We ran ωB97M-V/SMD//B3LYP-D4 with no outer waters on [VO(C₂H₃O₂)(H₂O)₄]⁺(aq) (distorted octahedral, doublet, ligand bound by 1 carboxyl O; ligand, in any protonation state: acetate) and found that its intrinsic atomic orbital charge on V is 1.43 e, its intrinsic atomic orbital charge on the acetate ligand is -0.55 e, its mean intrinsic atomic orbital charge per water ligand is 0.15 e, its intrinsic atomic orbital charge on the oxo ligand is -0.49 e, its intrinsic atomic orbital charge on the most positive H is 0.449 e and its spin population on V is 1.14.
When the monoanion [VF₃(OH)(H₂O)₂]⁻ in water solution (distorted octahedron, 2S+1 = 3) is calculated with ωB97M-V/SMD//B3LYP-D4 with no outer waters, the intrinsic atomic orbital charge on V is 1.49 e, the mean intrinsic atomic orbital charge per F ligand is -0.71 e, the mean intrinsic atomic orbital charge per water ligand is 0.11 e, the intrinsic atomic orbital charge on the hydroxide ligand is -0.59 e, the intrinsic atomic orbital charge on the most positive H is 0.428 e and the spin population on V is 1.92.